DFT results

Crystal & Case & Method & Remark & Result \\
\hline
amorphous SiO$_2$ with 4.1 OH/nm² & reaction O-[C4H12NSi]* + Ru(acac)3 → O-Ru(acac)2* + [C4H12NSi]acac (Ru(acac)3 = tris(acetylacetonato)ruthenium) at a full inhibitor layer of bis(dimethylamino)dimethylsilane (bound by SiMe2(NMe2)2 + H* → SiC4H12N* + C2H7N; 2.1 per nm²), surface cell area 1.45 nm² & HSE06-D3(BJ)//r2SCAN+rVV10 & not checked against measurements; a higher saddle may lie on the way; one patch of a glass that a learned potential made; the slab has a lower form & transition-state level, with the zero of energy at the separated reactants 2.90 eV \\
amorphous Si3N4 with 4.3 NH2 and 4.3 NH per nm² & reaction [C5HF6O2]* + HfCl4 → Cl* + [C5HF6O2]HfCl3 at a full inhibitor layer of hexafluoroacetylacetone (enol) (bound by Hhfac + NH2* → C5HO2F6* + NH3; 1.7 per nm²), 1.16 nm² cell & HSE06-D3(BJ)//r2SCAN+rVV10 & not checked against measurements; its edge-sharing tetrahedra may be unusually reactive; one patch of a glass that a learned potential made; the slab has a lower form & transition-state level, with the zero of energy at the separated reactants 1.06 eV; transition-state energy relative to the adsorbed state 1.89 eV; reaction energy with the products still adsorbed, referenced to the separated reactants -0.91 eV; reaction energy between isolated reactants and isolated products -0.19 eV \\
clean Mo(110) surface & reaction MoCl5 → MoCl4* + Cl* at a full inhibitor layer of acetone (bound by acetone → C3H5O* + ½ H2; 4.6 per nm²), surface cell area 1.54 nm² & optB88-vdW//r2SCAN+rVV10 & not checked against measurements; from a constrained structure, not a true saddle; the inhibitors move aside, over an unknown barrier & transition-state level, with the zero of energy at the separated reactants -1.22 eV \\
amorphous Al2O3 with 7.2 OH per nm² & reaction Mo(cht)(CO)3 → Mo(cht)(CO)2* + CO (Mo(cht)(CO)3 = tricarbonyl(cycloheptatriene)molybdenum) at a full inhibitor layer of (dimethylamino)trimethylsilane (bound by SiMe3(NMe2) + H* → SiC3H9* + C2H7N; 2.7 per nm²), less one molecule per cell,, 1.11 nm² cell & r2SCAN+rVV10 & not checked against measurements; an unconfirmed saddle; one patch of a glass that a learned potential made; the slab has a lower form & transition-state level, with the zero of energy at the separated reactants 0.56 eV; transition-state energy relative to the adsorbed state 1.58 eV; shift of the transition-state energy by the inhibitor, inhibited less uninhibited surface, each at its best site 0.37 eV \\
clean W(110) surface & reaction HfCl4 → HfCl3* + Cl* at a full inhibitor layer of butanoic acid (bound by nPrCOOH → C4H7O* + O* + ½ H2; 4.0 per nm²), less one molecule per cell,, surface cell area 1.48 nm² & rev-vdW-DF2//r2SCAN+rVV10 & not checked against measurements; from a constrained structure, not a true saddle; the inhibitors move aside, over an unknown barrier & transition-state level, with the zero of energy at the separated reactants -2.04 eV; shift of the transition-state energy by the inhibitor, inhibited less uninhibited surface, each at its best site 0.58 eV \\
bare TiN(100) surface & reaction [C2H6N]* + MoCp2H2 → H* + [C2H6N]MoH(C5H5)2 (MoCp2H2 = bis(cyclopentadienyl)dihydridomolybdenum) at a full inhibitor layer of bis(dimethylamino)dimethylsilane (bound by SiMe2(NMe2)2 → SiC4H12N* + C2H6N*; 1.1 per nm²), surface cell area 1.78 nm² & optB88-vdW//r2SCAN+rVV10 & not checked against measurements; from a constrained structure, not a true saddle; the true top may be higher & transition-state level, with the zero of energy at the separated reactants 2.07 eV \\
amorphous Ta$_2$O$_5$ with 4.7 OH/nm² & reaction Ru(tmm)(CO)3 → Ru(tmm)(CO)2* + CO (Ru(tmm)(CO)3 = tricarbonyl(trimethylenemethane)ruthenium) at a full inhibitor layer of acetic acid (bound by AcOH + OH* → C2H3O2* + H2O; 3.9 per nm²), less one molecule per cell,, surface cell area 1.27 nm² & ωB97M-V//r2SCAN+rVV10 & not checked against measurements; from a constrained structure, not a true saddle; one patch of a glass that a learned potential made; the slab has a lower form & transition-state level, with the zero of energy at the separated reactants 0.64 eV; transition-state energy relative to the adsorbed state 1.86 eV; shift of the transition-state energy by the inhibitor, inhibited less uninhibited surface, each at its best site 0.01 eV \\
bare Cu(111) & reaction RuO4 → RuO3* + O* at a full inhibitor layer of 3-hexyne (bound by hexyne → C6H9* + ½ H2; 2.7 per nm²), 1.48 nm² cell & rev-vdW-DF2//r2SCAN+rVV10 & not checked against measurements; the inhibitors move aside, over an unknown barrier & transition-state level, with the zero of energy at the separated reactants -1.97 eV; transition-state energy relative to the adsorbed state 0.56 eV; shift of the transition-state energy by the inhibitor, inhibited less uninhibited surface, each at its best site -0.17 eV; reaction energy with the products still adsorbed, referenced to the separated reactants -2.19 eV \\
amorphous HfO$_2$ with 6.7 OH/nm² & reaction O-H* + HfCl4 → O-HfCl3* + HCl at a full inhibitor layer of ethanol (bound by EtOH + OH* → C2H5O* + H2O; 5.9 per nm²), less one molecule per cell,, surface cell area 1.19 nm² & rev-vdW-DF2//r2SCAN+rVV10 & not checked against measurements; one patch of a glass that a learned potential made & transition-state level, with the zero of energy at the separated reactants 0.64 eV; transition-state energy relative to the adsorbed state 1.16 eV; shift of the transition-state energy by the inhibitor, inhibited less uninhibited surface, each at its best site 1.96 eV; reaction energy with the products still adsorbed, referenced to the separated reactants 0.59 eV; reaction energy between isolated reactants and isolated products 0.72 eV \\
clean Ru(0001) surface & reaction Ru(EtCp)2 → C14H17Ru* + H* (by C-H scission; Ru(EtCp)2 = bis(ethylcyclopentadienyl)ruthenium) at a full inhibitor layer of (dimethylamino)trimethylsilane (bound by SiMe3(NMe2) → SiC5H14N* + ½ H2; 1.9 per nm²), surface cell area 1.57 nm² & rev-vdW-DF2//r2SCAN+rVV10 & not checked against measurements; the inhibitors move aside, over an unknown barrier; the top may be a constrained point on the way into the layer & transition-state level, with the zero of energy at the separated reactants -0.10 eV; shift of the transition-state energy by the inhibitor, inhibited less uninhibited surface, each at its best site 1.73 eV \\
hydroxylated monoclinic ZrO$_2$($\bar{1}$11) with 4.5 bridging OH nm⁻² & reaction BuSH → SBu* + H* (by S-H scission; BuSH = butanethiol), surface cell area 1.33 nm² & r2SCAN+rVV10 & this method missed its lab check on barriers & transition-state level, with the zero of energy at the separated reactants -0.97 eV \\